{"formula": "bare (001) surface of C54-TiSi2", "case": "surface Ti atom (bonded to 8 Si, and to Cl of the adsorbate; level with the adsorbate-free surface's top heavy atom; one of 3 alike) beside intact adsorbed Si2Cl6, θ = 0.64 nm⁻²", "xc": "r²SCAN ΔSCF on r²SCAN+rVV10 geometries", "remark": "its lab check passed, but had no case like this; the thin slab distorts; the surface is metastable, as it has a lower form; partly dissociated, with a bond stretched by over 18%; its calibration, in a metal, may not carry over; at best metastable, as a reacted form is lower; a bond of the surface opens", "core-level Ti 2p3/2 binding energy (from the Fermi level, calibrated to one measured line) [eV]": 453.94}
{"formula": "SiF2N(CH3)2_ads → SiFN(CH3)2_ads + F_ads on silicon-terminated NbSi2(10-12)", "xc": "RPBE//rev-vdW-DF2", "remark": "not checked against measurements", "reaction energy (each species adsorbed separately) [eV]": 0.60}
{"formula": "diamond cubic Si", "sg": "Fd-3m", "case": "Co on Si's site, charge -1, no free-carrier scattering, 1e20 defects/cm³", "xc": "r²SCAN + T-matrix and Boltzmann transport", "remark": "this method missed its lab check on dopants that give free carriers; rough, as its electronic state depends on the k-points; its structure depends on the supercell's size", "mean phonon-defect scattering rate from the force-constant change alone (1 THz) [ns⁻¹]": 1.3, "mean phonon-defect scattering rate from the force-constant change alone (1.5 THz) [ns⁻¹]": 10, "mean phonon-defect scattering rate from the force-constant change alone (2 THz) [ns⁻¹]": 81, "mean phonon-defect scattering rate from the force-constant change alone (3 THz) [ns⁻¹]": 200, "mean phonon-defect scattering rate from the force-constant change alone (4 THz) [ns⁻¹]": 100, "mean phonon-defect scattering rate from the force-constant change alone (6 THz) [ns⁻¹]": 83}
{"formula": "bare Rh(111) surface", "case": "O atom (bonded to 3 Rh of the surface; one of 2 alike) of the adsorbed product of the step O2 → O* + O* (O2 dissociates at its O-O bond), θ = 1.01 nm⁻²", "xc": "r²SCAN ΔSCF on r²SCAN+rVV10 geometries", "remark": "not checked against measurements; the product may have lower forms", "core-level O 1s binding-energy shift (relative to O bonded to 2 H in gaseous H2O, after adding the adsorbate-free surface's work function) [eV]": -5.00, "initial-state part of the O 1s shift (relative to O bonded to 2 H in gaseous H2O, after adding the adsorbate-free surface's work function) [eV]": 1.77, "final-state (screening) part of the O 1s shift (relative to O bonded to 2 H in gaseous H2O, after adding the adsorbate-free surface's work function) [eV]": -6.77}
{"formula": "amorphous SiO2 with 4.1 OH per 100 Å² of surface", "case": "reaction O-H* + HfCp2Cl2 → O-Hf(C5H5)Cl2* + CpH (HfCp2Cl2 = dichlorobis(cyclopentadienyl)hafnium) at a full inhibitor layer of bis(dimethylamino)dimethylsilane (bound by SiMe2(NMe2)2 + H* → SiC4H12N* + C2H7N; 2.1 per nm²), less one molecule per cell,, surface cell area 1.45 nm²", "xc": "r²SCAN+rVV10", "remark": "one patch of a glass that a learned potential made; the reference layer relaxed to a lower form; the slab has a lower form", "Bader charge of the reacting O atom at the transition state [e]": -1.48, "Bader charge of the reacting H atom at the transition state [e]": 0.43, "Bader charge of the reacting Hf atom at the transition state [e]": 2.38, "Bader charge of the reacting C atom at the transition state [e]": -0.20}
{"formula": "Zn substituting for Sc at the Σ5 (210)[001] symmetric tilt grain boundary in L12 Al3Sc", "case": "0.89 solute atoms per nm²", "xc": "PBEsol", "remark": "not checked against measurements", "segregation energy from the same sort of site in bulk Al3Sc (negative if bound) (most stable site) [eV]": -0.85}
{"formula": "amorphous Si3N4 with 4.3 NH2 and 4.3 NH per nm²", "case": "reaction Mo(CO)6 → MoC6O6(NH2)* (in which the surface's Si-N bond parts, with what it took from the surface in brackets) at a full inhibitor layer of HCOOH (bound by HCOOH + NH2* → CHO2* + NH3; 4.3 per nm²), 1.16 nm² cell, gas at 10 Pa", "xc": "transition-state theory on ωB97M-V//r²SCAN+rVV10", "remark": "not checked against measurements; its edge-sharing tetrahedra may be unusually reactive; one patch of a glass that a learned potential made; the slab has a lower form; with estimated vibrations", "log10 of the net rate per site in s⁻¹, ignoring competing reactions (150 °C)": -14.5, "log10 of the net rate per site in s⁻¹, ignoring competing reactions (250 °C)": -12.1, "log10 of the net rate per site in s⁻¹, ignoring competing reactions (350 °C)": -10.5}
{"formula": "quartz-type germania", "case": "Al incorporated on the Ge sublattice (AlGe), lowest-energy configuration for each charge state", "xc": "HSE06", "remark": "not checked against measurements", "relaxation volume (charge -1, Fermi level at the valence band top) [Å³]": 4.8, "relaxation volume (charge -1, Fermi level at the conduction band bottom) [Å³]": -4.2, "slope of the formation energy with tensile biaxial strain in the (001) plane (charge -1, Fermi level at the valence band top) [meV/%]": -29, "slope of the formation energy with tensile strain under uniaxial stress along [100] (charge -1, Fermi level at the valence band top, minimum over orientations) [meV/%]": -15, "slope of the formation energy with tensile strain under uniaxial stress along [100] (charge -1, Fermi level at the valence band top, maximum over orientations) [meV/%]": -3}
{"formula": "the reaction Ru(C6H6)(chd)* + O* → Ru(cyclo[CCHCHCHCHCH])(chd)* + OH* on Ru(0001) precovered with 5.0 O per nm²", "case": "1.59 nm² cell, chd: 1,3-cyclohexadiene", "xc": "harmonic transition-state theory on RPBE//rev-vdW-DF2", "remark": "the barrier may be too high, as the path starts above the reactants' lowest state; a lower path, on which other bonds change too, may exist; may be too fast, as any rise to the separated fragments isn't counted", "log10 of the forward rate constant in s⁻¹ (200 °C, per site at unit coverages)": -0.6, "log10 of the forward rate constant in s⁻¹ (300 °C, per site at unit coverages)": 1.8, "log10 of the forward rate constant in s⁻¹ (400 °C, per site at unit coverages)": 3.5}
{"formula": "O interstitial in an amorphous In-Zn mixed oxide (In:Zn = 1:3 by moles of metal)", "case": "at a site where it rests at charge 0 as a peroxide ion, with O bonded to Zn at 1.94 Å, In at 2.17 Å, and O bonded to Zn at 1.98 Å, In at 2.24 Å, In at 2.63 Å, Fermi level at the conduction band minimum, against ½O2", "xc": "HSE06", "remark": "a learned potential made the glass; not checked against measurements, and a related check on crystals missed; one site in one model; includes a lasting rearrangement of the glass", "formation energy (charge -2) [eV]": -0.28}
{"formula": "monoclinic hafnia", "case": "complex of C incorporated on the O sublattice and Si incorporated on the Hf sublattice (CO–SiHf), charge +3, spin 1/2, on the O site with 3 Hf at a mean 2.08 Å, about C1 symmetry, nucleus: Hf with 7 O at 2.02 to 2.32 Å, 3.35 Å from the atom with the most spin", "xc": "DD-PBE0 on HSE06 geometries", "net spin on the atom (in its Voronoi cell) [electrons]": 0.008}
{"formula": "zinc-blende SiGe", "case": "interstitial Ag (Ag_i), ordered phase of the alloy, lowest-energy point on the hopping path", "xc": "HSE06", "remark": "not checked against measurements", "relaxation volume (charge +1, Fermi level at the valence band top) [Å³]": 16.5, "relaxation volume (charge +1, Fermi level at the conduction band bottom) [Å³]": 13.7}
{"formula": "anatase TiO2 with 1 W for Ti and 2 N for O in 8 formula units", "case": "lowest arrangement found, stress-free, space group Cm, the ideal anatase cell's axes a ≤ b", "xc": "LDA", "remark": "not checked against measurements; includes local shifts around the defects", "mean polar displacement of Ti along a [Å]": 0.000, "mean polar displacement of Ti along b [Å]": 0.006, "mean polar displacement of Ti along c [Å]": 0.004, "ionic polarization from formal charges [μC/cm²]": 7.9}
{"formula": "reaction CoF(OH)(g) + e⁻ → CoF(g) + OH⁻(g)", "xc": "PBE0-D3(BJ)//ωB97X-D3(BJ)", "remark": "not checked against measurements; a ground state's spin is unsure", "thermochemical threshold energy at 0 K [eV]": 2.62}
{"formula": "Gd-substituted wurtzite Ga0.75Sc0.25N (4.17% cation-site substitution)", "case": "fully relaxed, single Ga34Sc12Gd2N48 SQS, single domain", "xc": "HSE06", "remark": "the same calculation in r2SCAN+rVV10 missed its lab check", "piezoelectric constant d33 [pm/V]": 10.1, "piezoelectric constant d31 [pm/V]": -4.0, "piezoelectric constant d15 [pm/V]": -3.3, "piezoelectric constant d33,f of a clamped film (along c) [pm/V]": 6.38}
{"formula": "gas-phase elimination of an atomic bromine anion from SnH2Br⁻ to leave SnH2", "xc": "ωB97M-V//ωB97X-D3(BJ)", "remark": "not checked against measurements", "dissociation energy at 0 K [eV]": 1.62}